{"formula": "Te3As4", "sg": "R-3m", "case": "+2.4% biaxial strain in the (0001) plane, other dimensions held", "xc": "r²SCAN+D3(BJ)", "density of states within about 0.2 eV of the Fermi level [states/eV per atom]": 0.065, "energy relative to the unstrained cell [meV/atom]": 12.21, "mean in-plane stress, positive in tension [GPa]": 3.084}
{"formula": "LaCuAg3Si2", "sg": "Amm2", "case": "-3% biaxial strain in the (001) plane", "xc": "GGA-PBEsol", "density of states within about 0.2 eV of the Fermi level [states/eV per atom]": 0.309, "mean in-plane stress, positive in tension [GPa]": -4.051}
{"formula": "Ag5Si", "sg": "Amm2", "xc": "vdW-DF", "density of states within about 0.2 eV of the Fermi level [states/eV per atom]": 0.310}
{"formula": "V2Pt3Zn", "sg": "P4/mmm", "case": "-0.8% biaxial strain in the (110) plane", "xc": "rMS-RPBEl", "density of states within about 0.2 eV of the Fermi level [states/eV per atom]": 0.564}
{"formula": "ordered Ta0.5Nb0.5Zn3", "sg": "P4/mmm", "xc": "LDA", "density of states within about 0.2 eV of the Fermi level [states/eV per atom]": 0.341}
{"formula": "iodine", "sg": "I4/mmm", "case": "at 2 GPa", "xc": "LDA", "density of states within about 0.2 eV of the Fermi level [states/eV per atom]": 0.483, "mean Fermi velocity [10⁵ m/s]": 12.63}
{"formula": "Zr4MoN5", "sg": "R-3m", "xc": "WC", "density of states within about 0.2 eV of the Fermi level [states/eV per atom]": 0.459}
{"formula": "TiAu6Zn", "sg": "P4/mmm", "xc": "LDA", "density of states within about 0.2 eV of the Fermi level [states/eV per atom]": 0.928, "largest spin moment on one atom [μB]": 0.001}
{"formula": "Sc2FeVO6", "sg": "R3", "xc": "optB86b-vdW", "density of states within about 0.2 eV of the Fermi level [states/eV per atom]": 1.023, "spin polarisation near the Fermi level [%]": -0.01, "largest spin moment on one atom [μB]": 3.467}
{"formula": "InZr4SnN4", "sg": "Cm", "xc": "r²SCAN", "density of states within about 0.2 eV of the Fermi level [states/eV per atom]": 0.296}
{"formula": "A15 V3Al", "case": "+1.5% biaxial strain in the (001) plane, other dimensions held", "xc": "LDA (VWN)", "density of states within about 0.2 eV of the Fermi level [states/eV per atom]": 1.948}
{"formula": "In3Te4", "sg": "R-3m", "case": "+6.75% shear strain between [11-20] and [0001]", "xc": "HSE06+D3(BJ)", "density of states within about 0.2 eV of the Fermi level [states/eV per atom]": 0.189, "energy relative to the unstrained cell [meV/atom]": 8.078, "shear stress [GPa]": 1.254}
{"formula": "ZrScGa4", "sg": "P6/mmm", "xc": "HSE06", "density of states within about 0.2 eV of the Fermi level [states/eV per atom]": 0.259}
{"formula": "SiBiS", "sg": "C2/m", "case": "on the lattice of GeBiS", "xc": "r²SCAN+rVV10", "remark": "doubtful: the k-mesh, or the interpolation on it, may be too coarse", "density of states within about 0.2 eV of the Fermi level [states/eV per atom]": 0.132}
{"formula": "Sn2ZrS4Te2", "sg": "P-3m1", "case": "-1.5% uniaxial strain along [11-20]", "xc": "rev-vdW-DF2", "density of states within about 0.2 eV of the Fermi level [states/eV per atom]": 0.410, "energy relative to the unstrained cell [meV/atom]": 1.281, "uniaxial stress, positive in tension [GPa]": -0.936}
{"formula": "V3W5", "sg": "Im-3m", "case": "+2.4% uniaxial strain along [111], other dimensions held", "xc": "MS-B86bl", "density of states within about 0.2 eV of the Fermi level [states/eV per atom]": 0.573}
{"formula": "Fe3N2", "sg": "R-3c", "xc": "GGA-PBEsol", "density of states within about 0.2 eV of the Fermi level [states/eV per atom]": 1.222, "shear modulus (Hill average) [GPa]": 43.87, "Young's modulus (Hill average) [GPa]": 126.0, "elastic constant C11 [GPa]": 362.3, "elastic constant C12 [GPa]": 287.5, "elastic constant C13 [GPa]": 327.6}
{"formula": "K2TaAlO6", "sg": "Fm-3m", "xc": "SOGGA", "density of states within about 0.2 eV of the Fermi level [states/eV per atom]": 0.593}
{"formula": "Ge4Si3C", "sg": "R3m", "xc": "v2-sregTM", "density of states within about 0.2 eV of the Fermi level [states/eV per atom]": 0.055}
{"formula": "Ta2W3N5", "sg": "Amm2", "case": "at 2.5 GPa", "xc": "GGA-PBEsol", "density of states within about 0.2 eV of the Fermi level [states/eV per atom]": 0.374}
{"formula": "ZrPd3", "sg": "Pm-3m", "xc": "SCAN", "density of states within about 0.2 eV of the Fermi level [states/eV per atom]": 0.358, "mean Fermi velocity [10⁵ m/s]": 2.744}
{"formula": "Pt3Se4", "sg": "C2/m", "xc": "SG4", "density of states within about 0.2 eV of the Fermi level [states/eV per atom]": 0.425}
{"formula": "kotulskite (palladium monotelluride)", "sg": "P63/mmc", "case": "+2.25% shear strain between [0001] and [1-100]", "xc": "GGA-PBEsol", "density of states within about 0.2 eV of the Fermi level [states/eV per atom]": 0.493, "mean Fermi velocity [10⁵ m/s]": 6.033, "energy relative to the unstrained cell [meV/atom]": 0.689, "shear stress [GPa]": 0.472}
{"formula": "BaAg2ZnSb", "sg": "Imm2", "xc": "r²SCAN", "density of states within about 0.2 eV of the Fermi level [states/eV per atom]": 0.287}